Simulation summary

Compound & Symmetry & Method & E_f [eV/atom] & experiment \\
\hline
Pd3Si4Br22 & P-1, triclinic & r²SCAN+rVV10 & -0.7 & - \\
VO & Amm2, orthorhombic & r²SCAN+U+rVV10 & -2.1 & VO (Fm-3m): formation enthalpy = -100 kcal/mol (298 K) \\
HoSeF & P4/nmm, tetragonal & DFT-r2SCAN & -3.2 & - \\
cubic diamond (C) & - & r²SCAN+D3 & 0.1 & formation enthalpy = 1.88 kJ/mol, or 0.0195 eV/atom (diamond, 298 K) \\
MnRb2S4 & I4_1/amd, tetragonal & DFT-r2SCAN & -0.9 & - \\
MnNbBr4Cl2 & C2 & r²SCAN+U+rVV10 & -1.2 & - \\
EuTcH8 & Amm2 & DFT-r2SCAN & -0.2 & - \\
RuMnKBr6 & P312, trigonal & r²SCAN+U+rVV10 & -1.0 & - \\